{"formula": "Q³ α-cristobalite SiO2(101) surface (4.9 SiOH nm⁻²)", "case": "band of the Si-O stretch of OH bonded to Si (mixed with the motion of the slab's own bonds; one mode per cell) at the reacting site after the step Mo(CO)6 → Mo(CO)5* + CO, 1.6 nm² surface cell", "xc": "GGA-PBEsol", "remark": "the product may have lower forms", "average length of the bonds undergoing the stretching vibration [Å]": 1.627}